{"formula": "Mo4WAl", "sg": "C2/m", "case": "(001) in-plane biaxial strain of +2%, no out-of-plane cell relaxation", "xc": "HSEsol+SOC", "calculated band gap [eV]": 0.0}
{"formula": "BaIr2Tl5", "sg": "Immm", "xc": "r²SCAN", "volume per atom [Å^3/atom]": 26}
{"formula": "C6H2B2Cl2O4", "sg": "P-1", "case": "pressure: 4 GPa", "xc": "LDA", "calculated minimum direct band gap [eV]": 3.311}
{"formula": "Sb4SSe3Te2", "sg": "R3m", "case": "-3% biaxial strain in the (0001) plane", "xc": "HSE06+D3", "calculated band gap [eV]": 0.6}
{"formula": "CsMnCoCl6", "sg": "P312", "xc": "PBEsol", "volume per atom [Å^3/atom]": 28}
{"formula": "La2ScSn2", "sg": "Immm", "xc": "HSE06", "D(E) averaged from about 0.2 eV below to about 0.2 eV above EF [states/eV per atom]": 0.583, "polycrystalline shear modulus in the Voigt-Reuss-Hill approximation [GPa]": 41.86, "Hill Young's modulus EH [GPa]": 102.2, "Poisson's ratio νH in the Hill approximation": 0.221, "vL (polycrystal) [km s⁻¹]": 4.380, "speed of sound (shear waves, polycrystal) [km s⁻¹]": 2.622}
{"formula": "Rh3GaC", "sg": "Pm-3m", "xc": "SOGGA", "vL (polycrystal) [km s⁻¹]": 6.074, "speed of sound (shear waves, polycrystal) [km s⁻¹]": 2.978, "Debye characteristic temperature from elastic data [K]": 427.6}
{"formula": "Ga7P2As3Sb2", "sg": "R3m", "xc": "r²SCAN", "volume per atom [Å^3/atom]": 24}